Computed values

| Crystal | Space group | System | Method | Remark | Result |
|---|---|---|---|---|---|
| B2 VRu | Pm-3m | manganese-for-vanadium substitution (Mn_V), 6.25% Mn | DFT-r2SCAN | doubtful: the cells may be in different spin or electronic states, so their differences needn't come from the stated change | density of states within about 0.4 eV of the Fermi level 0.955 states/eV per atom |
| Mn2Fe9Co5 | P4/mmm | nickel-for-cobalt substitution (NiCo) (site 3 of 3), 1 in 10 | DFT-r2SCAN | - | density of states within about 0.4 eV of the Fermi level 0.525 states/eV per atom; spin polarisation near the Fermi level -14.98 %; net spin moment of the cell 76.69 μB; largest spin moment on one atom 2.804 μB |
| TiRh5As | P4/mmm | neutral antisite rhodium on the titanium sublattice (RhTi), 28-atom cell | DFT-r2SCAN | - | density of states within about 0.4 eV of the Fermi level 0.824 states/eV per atom |
| TiNbCo4Al2 | P-4m2 | - | DFT-PBEsol | - | density of states within about 0.4 eV of the Fermi level 0.836 states/eV per atom |
| Y5Ir3 | Cc | neutral antisite iridium on the yttrium sublattice (IrY) (5-fold site), 32-atom cell | DFT-PBEsol | - | density of states within about 0.4 eV of the Fermi level 0.622 states/eV per atom |
| W9SnPt17 | Imm2 | - | DFT-HSE06 | - | density of states within about 0.4 eV of the Fermi level 0.425 states/eV per atom |
| β-WP2 | - | - | rSCAN | - | density of states within about 0.4 eV of the Fermi level 0.176 states/eV per atom |
| Ti5Se4 | I4/m | lithium-for-titanium substitution (LiTi) (12-fold site), 10% Li | DFT-r2SCAN | - | density of states within about 0.4 eV of the Fermi level 0.681 states/eV per atom |
| Cu3AsS4 | I-42m | nickel-for-arsenic substitution (NiAs), 1 in 5 | r2SCAN+rVV10 | - | density of states within about 0.4 eV of the Fermi level 0.308 states/eV per atom |
| AuGa | Pnma | nickel-for-gold substitution (NiAu), 1 in 16 | DFT-PBEsol | - | density of states within about 0.4 eV of the Fermi level 0.260 states/eV per atom |
| FeTi2Si2 | C2/m | antimony-for-silicon substitution (SbSi) (next to 3 Fe, 1 Si and 5 Ti), 1 in 12 | TM | doubtful: the average over energy may be far from the value at the Fermi level itself, and can even change the other way | density of states within about 0.4 eV of the Fermi level 0.655 states/eV per atom |
| Zr3Ta3Al2C4 | P3m1 | - | DFT-HSE06 | - | density of states within about 0.4 eV of the Fermi level 0.265 states/eV per atom |
| Sc3InS | R-3m | bismuth-for-indium substitution (BiIn), 1 in 7 | DFT-HSE06 | - | density of states within about 0.4 eV of the Fermi level 0.600 states/eV per atom |
| NbSe2 | P-6m2 | silicon-for-selenium substitution (SiSe) (site 4 of 4), 1 in 24 | HSE06+D3(BJ) | - | density of states within about 0.4 eV of the Fermi level 0.572 states/eV per atom |
| ZrNiCu4 | F-43m | neutral Ni-on-Cu antisite, 24-atom cell | r2SCAN+rVV10 | - | density of states within about 0.4 eV of the Fermi level 0.494 states/eV per atom |
| W4ReMo3Sn4 | Amm2 | - | DFT-PBEsol | - | density of states within about 0.4 eV of the Fermi level 0.429 states/eV per atom; shear modulus (Hill average) 89.97 GPa; Young's modulus (Hill average) 229.2 GPa; highest zone-centre vibration of the computed cell 250.8 cm⁻¹; energy of mixing from WMoSn and WReSn in the I4/mmm structure -7.578 meV/atom; Poisson's ratio (Hill average) 0.274 |